DFT results

Calculations on a Ga atom (bonded to 4 O; 3.47 Å from the defect) at an O vacancy holding one H (charge +1; as H on metal; the missing O was bonded to 2 In and 2 Zn; nearest metals In at 2.2 Å, Zn at 2.3 Å, Zn at 3.2 Å, In at 3.3 Å and Ga at 3.5 Å) in a-InGaZnO₄ (low density, 5.24 g/cc) with r2SCAN (remark: not checked against measurements; a learned potential made the glass; includes a lasting rearrangement of the glass; without the cell's charged background, about 0.2 eV higher per unit of positive charge; with the core hole its sign may differ) yield an initial-state Ga 1s core-level shift (CLS) from the mean Ga binding energy in the defect-free film of 0.12 eV and an initial-state Ga 1s core-level shift (CLS) from the same atom's binding energy in the pristine structure of -0.24 eV.